First-principles data

According to r²SCAN+rVV10, Rb3YNp2S6 (No. 12) has a mean Bader atomic volume of rubidium of 27.6 Å³, a mean Bader atomic volume of yttrium of 14.8 Å³, a mean Bader atomic volume of neptunium of 21.4 Å³ and a mean Bader atomic volume of sulfur of 32.8 Å³.
According to r²SCAN+U, Sr3CoNbO7 (Cm) has a ρ of 5.36 g/cm³.
At the r²SCAN+U level, CrNpF6 (No. 148) shows an energy above hull (E_hull) of 87 meV atom⁻¹, a ρ of 5.56 g/cm³ and a ΔEf with SOC of -3.523 eV/atom.
According to r²SCAN, Ni7GeSb2P2 (No. 139) has a density of states at the Fermi energy including spin-orbit interaction of 0.41 per eV per atom.
At the r²SCAN level, Sc2PS (No. 166) shows a wavelength of the reflectance dip of 750 nm and a R at the reflectance dip of 13 %.
According to r²SCAN, TiCuAs2 (No. 129) has a maximum ρλ over the transport axes of 39.1 ×10⁻¹⁶ Ω m².
At the r²SCAN level, Ti3Co4Ge4 (No. 71) shows a highest spin moment in any atom-centred sphere of 1.00 Bohr magnetons and a relative energy of the lowest-lying non-altermagnetic spin structure (lowest altermagnet taken as zero) of -26 meV per magnetic atom.
According to r²SCAN+U, Cu3Mn2O8 (No. 2) has a n(Cu 3d) per atom summed over filled states of 9.2, a centre of gravity of the occupied Cu 3d states with respect to the top of the valence band of -3.73 eV, a n(Mn 3d) per atom summed over filled states of 4.8, a centre of gravity of the occupied Mn 3d states with respect to the top of the valence band of -4.46 eV, a n(O 2p) per atom summed over filled states of 4.9 and a centre of gravity of the occupied O 2p states with respect to the top of the valence band of -3.58 eV.